Formula & Symmetry & Case & Method & Remark & Result & measured \\
\hline
Cs2HfTe3(2 2 1) & Cmcm, orthorhombic & - & r²SCAN+rVV10 & - & surface energy 0.30 J/m² & - \\
Y3N5 & P4/mmm, tetragonal & - & DFT (r2SCAN) & - & mean surface energy of the equilibrium shape 0.35 J/m²; share of the equilibrium shape on its main form of face 73 %; flatness of the equilibrium shape 5.53; elongation of the equilibrium shape 1; sphericity of the equilibrium shape 0.57; formation energy of a 5 nm particle -1.243 eV per atom & - \\
Nd3BeAlS7(10-10) & P63, hexagonal & - & DFT (r2SCAN) & - & surface energy 0.57 J/m² & - \\
Ir(HF2)3 & Im-3, cubic & - & r²SCAN+rVV10 & - & calculated least direct gap 2.68 eV & - \\
Mn6Sc2O9 & P-31m, trigonal & - & DFT (r2SCAN) & - & energy of formation -2.41 eV per atom & - \\
TaW4Pt7(1 3 1) & C2, monoclinic & - & DFT (r2SCAN) & - & surface energy 2.41 J/m² & - \\
K2BaHfW2O9(01-11) & P3m1, trigonal & another cut & DFT (r2SCAN) & - & surface energy 1.11 J/m² & - \\
Tb4Zr2N5 & P3m1, trigonal & - & DFT (r2SCAN) & 4f moments left out & net moment 0.00 μB per atom & - \\
V3Be2Si & Cmcm, orthorhombic & - & DFT (r2SCAN) & - & net moment 0.00 μB per atom & - \\
Sc3Ti4WRu4Os4 & Fm-3m, cubic & - & DFT (r2SCAN) & - & net moment 0.00 μB per atom & - \\
Na3NbO4 (sodium orthoniobate) & P4122, tetragonal & - & DFT (r2SCAN) & - & shear modulus 52 GPa; Young's modulus 126 GPa & - \\
Cs2ThCl4F2 & C2/m, monoclinic & neutral v_Th & r²SCAN+rVV10 & - & change of the net moment by a vacancy 0.00 μB & - \\
LiBi4S7 & P-3m1, trigonal & - & r²SCAN+rVV10 & - & bulk modulus 37 GPa & - \\
HgPt4Te3 & Cm & - & DFT (r2SCAN) & - & bulk modulus 53 GPa & - \\
spinel magnesium orthosilicate(1 0 0) & - & - & DFT (r2SCAN) & - & ionization potential 7.76 eV & - \\
(SF6)(F2) & C2/m, monoclinic & (0 0 1) surface plane & r²SCAN+rVV10 & - & surface energy 0.07 J/m² & - \\
TaS2Cl2 & Fddd, orthorhombic & - & DFT (r2SCAN) & - & bulk modulus 34 GPa & - \\
MgPtZn2(1 1 2) & I4/mmm, tetragonal & slab: large & RPBE & - & adsorption energy of C by RPBE 3.69 eV; adsorption energy of O by RPBE -0.47 eV; adsorption energy of C less that of O by RPBE 4.16 eV & - \\
Mg3CdIn8S16 & P2/m & - & r²SCAN+rVV10 & - & energy of formation -0.98 eV per atom & - \\
Ni4TlPb4Bi8 & P21 & - & DFT (r2SCAN) & - & energy of formation 0.01 eV per atom & - \\
wurtzite zinc sulfide & P63mc, hexagonal & - & r²SCANh & - & energy of formation -1.02 eV per atom & ZnS (sphalerite, F-43m): formation enthalpy -205.98 kJ/mol (298.15 K) \\
GeSb (germanium antimonide) & R-3m, rhombohedral & - & DFT (r2SCAN) & - & density 5.96 g/cm³; energy above competing phases 148 meV/atom; cohesive energy 3.06 eV/atom; states at Fermi level 0.32 per eV per atom & - \\
K3AuO2 & Ibam, orthorhombic & - & DFT (r2SCAN) & - & net moment 0.00 μB per atom & - \\
Y2ZnSe4 & Cmcm & - & r²SCAN+rVV10 & - & density 4.71 g/cm³; energy above competing phases 89 meV/atom; cohesive energy 4.73 eV/atom & - \\